Simulation summary

Within DFT-PBE, a (010) slab of MoSi₂C₃ [Imm2] (9.7 Å thick layer) is found to have a DOS within ~0.2 eV of EF of 0.355 states/eV per atom.
ε-tantalum nitride [P6̄2m] was studied in DFT (r2SCAN), where its DOS within ~0.2 eV of EF equals 0.087 states/eV per atom.